According to transition-state theory on rev-vdW-DF2//r2SCAN+rVV10 (no better than guessing on published processes), the initial uptake of MoF6 with no inhibitor on bare molybdenum(110) versus amorphous HfO2, OH coverage 6.7 nm⁻² (at 10 Pa precursor) (remark: this method missed its lab check on sticking probabilities; first steps on ideal surfaces, not a film's selectivity; one patch of a glass that a learned potential made; this approach missed its lab check on selectivity; uptake on HfO2 may be too high; uptake on Mo(110) may be too high) has a log10[uptake rate on Mo(110) / uptake rate on HfO2] at 250 °C of 0.0, a log10[uptake rate on Mo(110) / uptake rate on HfO2] at 400 °C of 0.0 and a log10[uptake rate on Mo(110) / uptake rate on HfO2] at 550 °C of 0.0.